DFT results

We ran PET-OMat-S (machine-learned potential) on InMg2O6Sb (R3, #146) and found that its bulk elastic modulus is 146 GPa.
We ran SOGGA11 on As4HfRh4Ti3 (P-43m, #215) and found that its bulk elastic modulus is 158 GPa.